First-principles data

According to r²SCAN, LaAgSeTe (R3̄m) has a unit-cell edge length a of 4.805 Å and a lattice constant c of 35.72 Å.
According to HSE06, CsBi₂Br₇ (P1̄) has a unit-cell edge length a of 7.858 Å, a b lattice parameter of 9.946 Å and a lattice constant c of 10.75 Å.